Simulation summary

At the r2SCAN level, the (011) face of Zr8O3N (space group #10) shows a work function of 3.14 eV.
According to r2SCAN+rVV10, the (101) face of La2Te (space group #62) has a work function of 3.10 eV.
At the r2SCAN level, the (100) face of RhPrGe3 (space group #107) shows a work function of 4.08 eV.
According to r2SCAN, the (10-12) face of InSc2C MAX phase has a work function of 3.14 eV.
At the r2SCAN level, the (001) face of Zn9Ni3Zr (space group #12) (non-spin-polarized) shows a work function of 4.17 eV.
According to r2SCAN, the (103) face of Ti3C2N (space group #71) has a work function of 3.69 eV.
According to r2SCAN, the (131) face of Hf4O (space group #64) has a work function of 3.59 eV.
According to r2SCAN, the (10-1) face of GaLa4Te3 (space group #13) has a work function of 3.04 eV.
According to r2SCAN, the (111) face of B2 AuGd has a work function of 2.98 eV.
According to r2SCAN, the (001) face of Ag2Cu5 (space group #139) has a work function of 4.26 eV.
At the r2SCAN level, the (105) face of Pr3AsSe2 (space group #71) shows a work function of 2.54 eV.
According to r2SCAN, the (310) surface of Tm5Rh4Ge10 (space group P4/mbm) has a work function of 4.56 eV.
At the r2SCAN level, the (0001) face of Bi3Ni2 (space group #194) (non-spin-polarized) shows a work function of 4.29 eV.
According to r2SCAN+rVV10, the (130) surface of YSc2Te (space group Cmcm) has a work function of 3.33 eV.
According to r2SCAN, the (114) face of Ni2HfSi3 (space group #139) (non-spin-polarized) has a work function of 4.46 eV.
At the r2SCAN level, the (017) face of AgCu6 (space group #71) shows a work function of 4.77 eV.
At the r2SCAN level, the (112) surface of SrGa2Al2 (space group I4/mmm) shows a work function of 3.77 eV.
At the PBEsol level, the (10-12) face of SnHfSc (space group #194) shows a work function of 3.79 eV.
According to r2SCAN, the (011) face of WYN2 (space group #62) has a work function of 2.29 eV.
According to r2SCAN, the (210) face of PtLuSi (space group #62) has a work function of 3.98 eV.
At the r2SCAN level, the (201) face of Al3Pd5 (space group #55) shows a work function of 4.80 eV.
At the r2SCAN level, the (001) surface of TlBa5I4 (space group I4/m) shows a work function of 2.00 eV.
According to r2SCAN, the (010) face of Sn2Co2Sc (space group #59) has a work function of 4.08 eV.
At the r2SCAN+rVV10 level, the (11-20) face of ZnBe3Ta2 (space group #194) shows a work function of 4.82 eV.